DFT results

wurtzite AlN (space group P63mc) was studied in PBE+D3, where its computed energy band gap equals 4.1 eV. Experiment gives it a band gap of 6.1 eV (wurtzite, 0 K).
hexagonal CsTlMg2Cl6 (space group P-6m2, #187) was studied in PBE0, where its computed energy band gap equals 6.6 eV.